Calculated properties

DSH gives ordered CdS0.25Se0.75 [P-4m2] a calculated bandgap energy of 2.1 eV.
r²SCAN-L gives LaCo2B2 [Fddd] a near-Fermi-level density of states (DOS, window half-width ≈ 0.2 eV) of 0.463 states/eV per atom.
PET-MAD-S 1.6+D3(BJ) (machine-learned potential) gives CdHgSeTe [I212121] (remark: without LO-TO splitting) a highest phonon wavenumber at q = 0 (without LO–TO splitting) of 176 cm⁻¹.
DFT-HSE06 predicts that MgGa2Se2STe [P1] (remark: doubtful: it includes the strain energy of another functional's geometry) has a ΔE_mix vs. P1 MgGa2Se3Te and P1 MgGa2S3Te of 2.906 meV/atom.
DFT-HSE06 predicts that epsilon-Mn4N (uniaxial strain ε = +1% along [001]) has a calculated bandgap energy of 0.0 eV.
DFT-r2SCAN predicts that HfTiN2O [I4mm] (biaxial ε∥ = +0.8%, (110) plane) has a lowest zone-centre optic mode frequency (negative when imaginary) of 175.2 cm⁻¹, an average high-frequency dielectric constant of 6.308 and a n_avg (long-wavelength limit, mean over directions) of 2.512.
DFT (LDA) gives Ru7Pt [Fmm2] a volume of 13 Å³ per atom.
TPSSh gives S [Cmcm] (at 2 GPa) a calculated bandgap energy of 1.6 eV. When S (orthorhombic, Fddd) at ambient pressure is measured, the band gap is 2.6 eV.
PET-MAD-S 1.6+D3(BJ) (machine-learned potential) predicts that BiRhI6 [C2] has a G_VRH of 7.20 GPa, a Young's modulus (Voigt–Reuss–Hill average) of 18.37 GPa and a Poisson's ratio (Voigt–Reuss–Hill average) of 0.276.
rVV10 gives HfSnSe2Te2 [C2/m] a near-Fermi-level density of states (DOS, window half-width ≈ 0.4 eV) of 0.231 states/eV per atom.
DFT-PBEsol predicts that In5As3O3 [Pmm2] has a volume of 25 Å³ per atom.
DFT-PBEsol predicts that Sn3CSi6 [Cm] has a B0 of 82 GPa.
PET-OMAD-S (machine-learned potential) predicts that Na2InGaS4 [I-4] has a B0 of 31 GPa.
r²SCAN+SOC predicts that V5Ge [Cmmm] has a calculated bandgap energy of 0.0 eV.
DFT-HSE06 gives Ti2NbW3N6 [R3] a near-Fermi-level density of states (DOS, window half-width ≈ 0.4 eV) of 0.269 states/eV per atom.
DFT-PBEsol predicts that BaCaIn2Al2Te8 [P422] (remark: doubtful) has an average high-frequency dielectric constant of 9.569 and a n_avg (long-wavelength limit, mean over directions) of 3.093.
DFT-PBEsol predicts that LiBaOH [P4/nmm] has a B0 of 57 GPa.
SevenNet-l3i5+D3(BJ) (machine-learned potential) gives NbOIBr [P1] a volume of 25 Å³ per atom.
LAK predicts that YAlO2S [P4mm] has an electron band mass of 0.53 m0.
WC gives MgHf3O4 [Pm-3m] a formation energy from the elements of -2.2 eV per atom.
DFT-r2SCAN gives Ba2Al4Si3Sn [P-4m2] a volume of 23 Å³ per atom.
MACE-MPA-0 (machine-learned potential) gives Hf6Nb2CrIn3 [Cmmm] a polycrystalline shear wave velocity of 1.862 km/s and a Debye temperature from elastic wave velocities of 227.9 K.
DFT-PBEsol predicts that ordered Ga0.5Al0.5N [R3m] (biaxial ε∥ = +2.4%, (0001) plane) has a unit cell dimension a of 3.215 angstrom, a c of 30.47 angstrom, a mass density of 4.556 g cm⁻³, a nearest-neighbor distance averaged over all atoms of 1.925 angstrom, a minimum first-shell distance around Ga of 1.952 angstrom and a longest Ga bond length in the first coordination shell of 1.965 angstrom.
DFT-HSE06 predicts that Zr2GeN [P63/mmc] has a lowest zone-centre optic mode frequency (negative when imaginary) of 86.17 cm⁻¹.
DFT-r2SCAN gives CaCu2SiSe4 [I-42m] a lowest zone-centre optic mode frequency (negative when imaginary) of 38.88 cm⁻¹.
HISS predicts that VFe4AlSi2 [R-3m] (-2.25% biaxial strain parallel to (10-10), zero out-of-plane strain) has a calculated bandgap energy of 1.7 eV.
DFT-PBEsol gives ordered SrBr0.75Cl1.25 [Pm] (+5.4% shear deformation between [100] and [010]) an E_strained − E_unstrained of 2.672 meV/atom and a shear component of the stress tensor of 0.510 GPa.
PBEsol0+SOC gives PbZnSeTe [P3m1] a volume of 32 Å³ per atom.
PET-MAD-S 1.6 (machine-learned potential) gives Al2SiS [I-42d] (uniaxial strain ε = -1% along [100]) an average lattice thermal conductivity at 300 K of 26.22 W/mK, a κph(300 K) perpendicular to the c axis of 26.70 W/mK, a lattice thermal conductivity parallel to c (300 K) of 25.25 W/mK and an orientation-averaged phonon thermal conductivity at 300 K for isotopically pure material of 26.43 W/mK.
DFT-PBEsol gives Hf6Nb2VIn3 [Cmmm] (remark: without LO-TO splitting) a highest phonon wavenumber at q = 0 (without LO–TO splitting) of 190 cm⁻¹.
DFT-PBEsol predicts that Cs2AuCl [Cmcm] (biaxial ε∥ = +2.4%, (001) plane) has a volume of 41 Å³ per atom.
DFT-r2SCAN gives Cs2SnHgBr6 [R-3] (biaxial ε∥ = +3.6%, (0001) plane) an E_strained − E_unstrained of 9.417 meV/atom and an average in-plane stress (σxx + σyy)/2 (tensile > 0) of 1.118 GPa.